Simulation summary

We ran BEEF-vdW on orthorhombic GdCrO₃ (remark: the magnetic order is undecided) and found that its magnetic moment per atom is 0.00 μ_B/atom.